Computed values

* MgAg2SnSe4 [P-42m]: r²SCAN+D3(BJ)-ATM computed energy band gap 0.4 eV
* TaRhNi [P63/mmc]: GGA-PBEsol ρλ along the c-axis 37.39 10⁻¹⁶ Ω m², ν_H 0.347, polycrystalline P-wave velocity 5.258 km/s, transverse sound velocity v_t of the polycrystalline aggregate 2.543 km/s, Debye temperature Θ_D from the average sound velocity 356.0 K
* SnGe5 [P3m1, No. 156], pressurized to 6 GPa: HSE06 hybrid DFT cell volume per atom 23 Å³ per atom
* Ag2Rh3Sb [P-3m1, No. 164], (0001) plane strained biaxially by -1.2%: r2SCAN meta-GGA length of lattice vector a 4.415 Å, lattice constant c 5.531 Å, theoretical density 11.49 g/cm³, average distance from each atom to its closest neighbor 2.670 Å, shortest center-to-vertex distance in the Ag coordination polyhedron 2.668 Å, maximum distance from Ag to its first-shell neighbors 3.226 Å